Cu<sub>3</sub>Hg<sub>2</sub>I<sub>7</sub> (No. 20) by HSE06 with spin-orbit coupling → ΔE<sub>g</sub> (smallest vertical gap minus band gap, HSE06 with SOC) 0.00 eV, HSE06 energy gap without minus with spin-orbit interaction 0.20 eV
GaAl<sub>5</sub>Sb<sub>2</sub>As<sub>4</sub> (No. 115) by HSE06 with spin-orbit coupling → ΔE<sub>g</sub> (smallest vertical gap minus band gap, HSE06 with SOC) 0.02 eV, HSE06 energy gap without minus with spin-orbit interaction 0.20 eV
Ag2GeS4Zn (Pc, #7) by HSE06 with spin-orbit coupling → ΔE<sub>g</sub> (smallest vertical gap minus band gap, HSE06 with SOC) 0.00 eV, HSE06 energy gap without minus with spin-orbit interaction 0.01 eV
K<sub>2</sub>MgBeP<sub>2</sub> (No. 72) by HSE06 with spin-orbit coupling → ΔE<sub>g</sub> (smallest vertical gap minus band gap, HSE06 with SOC) 0.04 eV, HSE06 energy gap without minus with spin-orbit interaction 0.01 eV
Au3NbTe4 (P-43m) by HSE06 with spin-orbit coupling → ΔE<sub>g</sub> (smallest vertical gap minus band gap, HSE06 with SOC) 0.29 eV, HSE06 energy gap without minus with spin-orbit interaction 0.11 eV
AgCu<sub>2</sub>TaTe<sub>4</sub> (No. 111) by HSE06 with spin-orbit coupling → ΔE<sub>g</sub> (smallest vertical gap minus band gap, HSE06 with SOC) 0.69 eV, HSE06 energy gap without minus with spin-orbit interaction 0.15 eV
Sr<sub>2</sub>CdAs<sub>2</sub> (No. 36) by HSE06 with spin-orbit coupling → ΔE<sub>g</sub> (smallest vertical gap minus band gap, HSE06 with SOC) 0.00 eV, HSE06 energy gap without minus with spin-orbit interaction 0.06 eV
Mg4HgS5 (I4/m) by HSE06 with spin-orbit coupling → ΔE<sub>g</sub> (smallest vertical gap minus band gap, HSE06 with SOC) 0.68 eV, HSE06 energy gap without minus with spin-orbit interaction 0.02 eV
Ba3Sr3Bi2N2 (P63/mmc) by HSE06 with spin-orbit coupling → ΔE<sub>g</sub> (smallest vertical gap minus band gap, HSE06 with SOC) 0.00 eV, HSE06 energy gap without minus with spin-orbit interaction 0.36 eV
Ga2SbP (I-42d) by HSE06 with spin-orbit coupling → ΔE<sub>g</sub> (smallest vertical gap minus band gap, HSE06 with SOC) 0.09 eV, HSE06 energy gap without minus with spin-orbit interaction 0.11 eV
Ag<sub>3</sub>VTe<sub>4</sub> (No. 215) by HSE06 with spin-orbit coupling → ΔE<sub>g</sub> (smallest vertical gap minus band gap, HSE06 with SOC) 0.25 eV, HSE06 energy gap without minus with spin-orbit interaction 0.11 eV
In7AsP6 (Cmc21) by HSE06 with spin-orbit coupling → ΔE<sub>g</sub> (smallest vertical gap minus band gap, HSE06 with SOC) 0.00 eV, HSE06 energy gap without minus with spin-orbit interaction 0.04 eV
Li<sub>2</sub>Pb<sub>2</sub>TeSe<sub>2</sub> (No. 166) by HSE06 with spin-orbit coupling → ΔE<sub>g</sub> (smallest vertical gap minus band gap, HSE06 with SOC) 0.00 eV, HSE06 energy gap without minus with spin-orbit interaction 0.69 eV
Ca2AuBi (P21/m) by HSE06 with spin-orbit coupling → ΔE<sub>g</sub> (smallest vertical gap minus band gap, HSE06 with SOC) 0.41 eV, HSE06 energy gap without minus with spin-orbit interaction 0.26 eV
AgCd2GaSe2S2 (Cm) by HSE06 with spin-orbit coupling → ΔE<sub>g</sub> (smallest vertical gap minus band gap, HSE06 with SOC) 0.00 eV, HSE06 energy gap without minus with spin-orbit interaction 0.03 eV
KBiTe<sub>2</sub> (No. 15) by HSE06 with spin-orbit coupling → ΔE<sub>g</sub> (smallest vertical gap minus band gap, HSE06 with SOC) 0.16 eV, HSE06 energy gap without minus with spin-orbit interaction 0.36 eV
alpha-SnS (Pnma) by HSE06 with spin-orbit coupling → ΔE<sub>g</sub> (smallest vertical gap minus band gap, HSE06 with SOC) 0.52 eV, HSE06 energy gap without minus with spin-orbit interaction 0.03 eV
KNaBi<sub>2</sub>Te<sub>4</sub> (No. 166) by HSE06 with spin-orbit coupling → ΔE<sub>g</sub> (smallest vertical gap minus band gap, HSE06 with SOC) 0.14 eV, HSE06 energy gap without minus with spin-orbit interaction 0.85 eV
Cu<sub>2</sub>BeGeSe<sub>4</sub> (No. 82) by HSE06 with spin-orbit coupling → ΔE<sub>g</sub> (smallest vertical gap minus band gap, HSE06 with SOC) 0.11 eV, HSE06 energy gap without minus with spin-orbit interaction 0.06 eV
CuZn2GaTe4 (I-42m) by HSE06 with spin-orbit coupling → ΔE<sub>g</sub> (smallest vertical gap minus band gap, HSE06 with SOC) 0.00 eV, HSE06 energy gap without minus with spin-orbit interaction 0.27 eV
Zn3BeTe4 (I-42m) by HSE06 with spin-orbit coupling → ΔE<sub>g</sub> (smallest vertical gap minus band gap, HSE06 with SOC) 0.03 eV, HSE06 energy gap without minus with spin-orbit interaction 0.31 eV
orthorhombic bismuth tantalate by HSE06 with spin-orbit coupling → ΔE<sub>g</sub> (smallest vertical gap minus band gap, HSE06 with SOC) 0.00 eV, HSE06 energy gap without minus with spin-orbit interaction 0.28 eV
GaAl<sub>5</sub>Sb<sub>6</sub> (No. 157) by HSE06 with spin-orbit coupling → ΔE<sub>g</sub> (smallest vertical gap minus band gap, HSE06 with SOC) 0.13 eV, HSE06 energy gap without minus with spin-orbit interaction 0.24 eV
BaAu<sub>2</sub>SiSe<sub>4</sub> (No. 23) by HSE06 with spin-orbit coupling → ΔE<sub>g</sub> (smallest vertical gap minus band gap, HSE06 with SOC) 0.19 eV, HSE06 energy gap without minus with spin-orbit interaction 0.04 eV